Cr substituting for Sc in MgScInS4 in Imma (1 in 4) was studied in optB88-vdW+U, where its total spin moment ms of the cell equals 2.999 Bohr magnetons and its maximum site-projected spin moment equals 3.206 Bohr magnetons.
The V_In (q = 0) defect in InCa3N3 in #176 (28 atoms per supercell) was studied in r2SCAN+D4, where its total spin moment ms of the cell equals 3 Bohr magnetons and its maximum site-projected spin moment equals 0.782 Bohr magnetons.
The V_Si (q = 0) defect in Cr2Si2O7 in #12 (33 atoms per supercell) was studied in r2SCANh (remark: not the ground state; doubtful: a reported test of magnetic order or of stability may not show what is said of it), where its total spin moment ms of the cell equals 14 Bohr magnetons.
The Si_As defect in H2InAsO5 in #2 (1 in every 4 substituted) was studied in PBEsol, where its total spin moment ms of the cell equals 1 Bohr magnetons and its maximum site-projected spin moment equals 0.440 Bohr magnetons.
The V_Al (q = 0) defect (site 1 of 2) in SnAl2CdO6 in #146 (40 atoms per supercell) was studied in mBEEF, where its total spin moment ms of the cell equals 3 Bohr magnetons and its maximum site-projected spin moment equals 0.512 Bohr magnetons.
The Ta_Ge defect in half-Heusler PtTiGe (1 in every 8 substituted) was studied in mTASK, where its total spin moment ms of the cell equals 1 Bohr magnetons and its maximum site-projected spin moment equals 0.330 Bohr magnetons.
Mo substituting for Ge in clinopyroxene MgGeO3 in C2/c (1 in 8) was studied in r²SCAN, where its total spin moment ms of the cell equals 2 Bohr magnetons.
Within r2SCAN+rVV10, the Co_Sn defect in kesterite copper zinc tin selenide in #82 (1 in every 5 substituted) (remark: doubtful: the moment doesn't fit the electron count, so bands are partly filled on this k-mesh) is found to have a total spin moment ms of the cell of 1.222 Bohr magnetons and a maximum site-projected spin moment of 2.147 Bohr magnetons.
Within TASK, the V_W (q = 0) defect in WZn2MgO6 in #146 (40 atoms per supercell) is found to have a total spin moment ms of the cell of 5.995 Bohr magnetons and a maximum site-projected spin moment of 0.754 Bohr magnetons.
Within PBEsol, the V_Se (q = 0) defect in InAgSeO5 in #15 (32 atoms per supercell) (remark: doubtful: the moment doesn't fit the electron count, so bands are partly filled on this k-mesh) is found to have a total spin moment ms of the cell of 0.938 Bohr magnetons and a maximum site-projected spin moment of 0.232 Bohr magnetons.
The F_i (q = 0) defect in Ge3PO4F3 in #1 (33 atoms per supercell) was studied in PBEsol, where its total spin moment ms of the cell equals 1 Bohr magnetons and its maximum site-projected spin moment equals 0.207 Bohr magnetons.
Within r2SCAN+D3(BJ)-ATM, the N_O defect (4-fold site) in Ti2LaKO6 in #12 (1 in every 18 substituted) is found to have a total spin moment ms of the cell of 1 Bohr magnetons and a maximum site-projected spin moment of 0.698 Bohr magnetons.
In substituting for Sr in Sr4GeS5 in I4 (1 in 16) was studied in HSE06, where its total spin moment ms of the cell equals 1 Bohr magnetons and its maximum site-projected spin moment equals 0.346 Bohr magnetons.
Within CAM-B3LYP, the Re_Si defect in zinc-blende Si0.5Ge0.5 (1 in every 27 substituted) is found to have a total spin moment ms of the cell of 1 Bohr magnetons and a maximum site-projected spin moment of 0.931 Bohr magnetons.
Within PBEsol+SOC, the Ag_Mg defect in SnSc2MgO6 in #146 (1 in every 4 substituted) is found to have a total spin moment ms of the cell of 0.993 Bohr magnetons, a maximum site-projected spin moment of 0.407 Bohr magnetons and a largest magnitude of the atomic orbital moment μL of 0.109 Bohr magnetons.
The V_Rb (q = 0) defect (site 2 of 2) in dirubidium oxide in #166 (24 atoms per supercell) was studied in r²SCAN, where its total spin moment ms of the cell equals 1 Bohr magnetons and its maximum site-projected spin moment equals 0.161 Bohr magnetons.
Within r²SCAN, Cl substituting for O (site 6 of 6) in BaV3O8 in P21/m (6.25% Cl) is found to have a total spin moment ms of the cell of 3 Bohr magnetons and a maximum site-projected spin moment of 0.763 Bohr magnetons.
The Tl_Sn defect in Sn2PtFeNb2 in #43 (1 in every 8 substituted) was studied in optB88-vdW (remark: doubtful: the moment doesn't fit the electron count, so bands are partly filled on this k-mesh), where its total spin moment ms of the cell equals 0.773 Bohr magnetons and its maximum site-projected spin moment equals 0.458 Bohr magnetons.
The Re_Pb defect in tetragonal lead titanium oxide (1 in every 8 substituted) was studied in TM, where its total spin moment ms of the cell equals 3 Bohr magnetons and its maximum site-projected spin moment equals 2.055 Bohr magnetons.
Within r²SCAN, a neutral Al vacancy (site 2 of 2) in Ga4Al2NP5 in P3m1 (36-atom cell) (remark: doubtful) is found to have a total spin moment ms of the cell of 1 Bohr magnetons.
Within HSE12, the P_Zn defect in orthorhombic perovskite zinc metagermanate (25% P doping) is found to have a total spin moment ms of the cell of 1 Bohr magnetons and a maximum site-projected spin moment of 0.209 Bohr magnetons.
Within GAM, a neutral P interstitial in In7N2PAs4 in Imm2 (28-atom cell) is found to have a total spin moment ms of the cell of 0.907 Bohr magnetons and a maximum site-projected spin moment of 0.243 Bohr magnetons.
The V_P (q = 0) defect (next to 1 Ga and 3 In) in ordered In0.75Ga0.25P0.75As0.25 in #38 (32 atoms per supercell) was studied in HLE16 (remark: doubtful), where its total spin moment ms of the cell equals 0.330 Bohr magnetons and its maximum site-projected spin moment equals 0.059 Bohr magnetons.
The N_O defect (site 4 of 4) in FeNaSO4F in #2 (1 in every 16 substituted) was studied in HISS, where its total spin moment ms of the cell equals 1 Bohr magnetons and its maximum site-projected spin moment equals 4.139 Bohr magnetons.
Within r²SCAN, the V_Al (q = 0) defect (next to 1 As and 3 Sb) in ordered In0.5Al0.5As0.25Sb0.75 in #156 (32 atoms per supercell) (remark: doubtful) is found to have a total spin moment ms of the cell of 0.937 Bohr magnetons.
Within r²SCAN, the P_O defect (site 2 of 3) in aluminium tetraoxycarbide in #36 (1 in every 16 substituted) (remark: doubtful) is found to have a total spin moment ms of the cell of 0.500 Bohr magnetons and a maximum site-projected spin moment of 0.178 Bohr magnetons.
Within LDA, Cr substituting for In in InN in F-43m (1 in 16) (remark: doubtful: the moment doesn't fit the electron count, so bands are partly filled on this k-mesh) is found to have a total spin moment ms of the cell of 2.037 Bohr magnetons and a maximum site-projected spin moment of 1.863 Bohr magnetons.
The Bi_Ca defect in Ca2SrAs2 in #164 (1 in every 12 substituted) was studied in optB88-vdW (remark: doubtful: the moment doesn't fit the electron count, so bands are partly filled on this k-mesh), where its total spin moment ms of the cell equals 0.612 Bohr magnetons and its maximum site-projected spin moment equals 0.122 Bohr magnetons.
The N_S defect in SnAg2CaS4 in #121 (1 in every 16 substituted) was studied in r2SCAN+rVV10, where its total spin moment ms of the cell equals 1 Bohr magnetons and its maximum site-projected spin moment equals 0.477 Bohr magnetons.
Within vdW-DF2, the O_P defect (site 3 of 3) in Al3Ga4P7 in #146 (1 in every 21 substituted) (remark: doubtful) is found to have a total spin moment ms of the cell of 0.005 Bohr magnetons and a maximum site-projected spin moment of 0.000 Bohr magnetons.
The Zn_Cu defect in Cs4Cu2SbBi in #38 (25% Zn doping) was studied in r²SCAN, where its total spin moment ms of the cell equals 0.989 Bohr magnetons and its maximum site-projected spin moment equals 0.094 Bohr magnetons.
N substituting for O (site 2 of 5) in SiO2 in Cmc21 (1 in 16) was studied in TM, where its total spin moment ms of the cell equals 1 Bohr magnetons and its maximum site-projected spin moment equals 0.553 Bohr magnetons.